Simulation summary

## MgAg2GeSe4 (I-4, no. 82)
TASK results
average electron effective mass: 0.20 m_e

## ScCuGe (P-62m)
DFT-r2SCAN results
average volume per atom: 16 A^3/atom

## ZrIr2Zn (110) (Fm-3m, no. 225), 6.6 Å thin film
HSE12+SOC results
remark: doubtful: it includes the strain energy of another functional's geometry
surface energy: 2.4 J m⁻²

## MnTe2 (Cmcm), neutral Mn-on-Te antisite, 24-atom cell
DFT-HSE06 results
total magnetic moment per cell: 4.083 μ_B
highest spin magnetic moment among all atomic sites: 4.417 μ_B

## Ba2CrO3F (100) (P4/nmm, no. 129), 3.9 Å thin film
HISS results
electron affinity (EA): 1.0 eV

## AuAg (P-3m1, no. 164)
DFT-r2SCAN results
DOS near EF (about ±0.2 eV): 0.268 states/eV per atom
avg. Fermi velocity vF: 13.52 10⁵ m/s

## Ti2TaB6 (P-31m, no. 162), neutral missing tantalum atom, 54 atoms per supercell, pure elements as reference
DFT-HSE06 results
remark: doubtful: it includes the strain energy of another functional's geometry
defect formation enthalpy ΔHf: 3.2 eV

## Ba2InSnAs (P21/m)
SCAN results
remark: doubtful: the gap is so narrow that the bands may be crossed or inverted
calculated band-gap energy: 0.1 eV

## CaZnSiGeN4 (I-4, no. 82)
DFT-r2SCAN results
enthalpy of mixing ΔH_mix from the I-4 end members CaZnSi2N4 and CaZnGe2N4: 16.12 meV/atom

## SrMg2Pd (Cmcm, no. 63), lanthanum-for-strontium substitution, substitution level 1/8
DFT-r2SCAN results
DOS near EF (about ±0.4 eV): 0.543 states/eV per atom

## TaIrSi (Pnma, no. 62), molybdenum-for-tantalum substitution, substitution level 1/8
DFT-HSE06 results
substitution energy E_sub: 1.2 eV

## Rh2O3(II)-type Al2O3, nickel-for-aluminum substitution, substitution level 1/16
mBEEF results
remark: doubtful: it includes the strain energy of another functional's geometry
substitution energy E_sub: 5.8 eV